Q: What does WC give for In3GaSbAs3 (space group Pm) (-0.75% biaxial strain in the (001) plane)?
A: The cell volume per atom is 27.9 Å^3/atom.